Simulation summary

formula & system & theory & remark & result \\
\hline
HCOOH* → HCO* + OH* on (CH$_{3}$)$_{3}$CN-precovered Mo(110) (1.7 (CH$_{3}$)$_{3}$CN/nm²) & 1.75 nm² cell & optB88-vdW//rev-vdW-DF2 & the same calculation in rev-vdW-DF2 missed its lab check on clean surfaces' barriers; any barrier to entering the layer is left out & energy of the transition state relative to the gas-phase reactant -1.52 eV \\
HCHO* → HCO* + H* on Ru(0001) precovered with 11.8 F/nm² & 1.02 nm² cell & RPBE//rev-vdW-DF2 & the barrier may be far too high, as the path may not begin at the reactant's lowest pose; any barrier to entering the layer is left out; the top lies below the separated reactants or products & energy of the transition state relative to the gas-phase reactant 0.68 eV \\
dissociation of adsorbed HCOOH into CHOH* and O* on Rh(111) bearing 1.3 hexafluoroacetylacetonate per nm² & 1.57 nm² cell, hfac: hexafluoroacetylacetonate & r²SCAN+rVV10//rev-vdW-DF2 & the same calculation in rev-vdW-DF2 missed its lab check on clean surfaces' barriers; the barrier may be too high, as the path starts above the reactants' lowest state; any barrier to entering the layer is left out; the slab's lower magnetic state isn't used & energy of the transition state relative to the gas-phase reactant -0.03 eV \\
the reaction CH3CH(CH3)OH* → CH3CH(CH3)O* + H* on Ir(111) precovered with 7.8 Cl per nm² & 1.03 nm² cell & r²SCAN+rVV10//rev-vdW-DF2 & the same calculation in rev-vdW-DF2 missed its lab check on clean surfaces' barriers; the barrier may be too high, as the path starts above the reactants' lowest state; the search may have missed a lower arrangement of the layer & energy of the transition state relative to the gas-phase reactant 0.76 eV; energy of the transition state less that on the clean surface, both relative to the gas 1.10 eV \\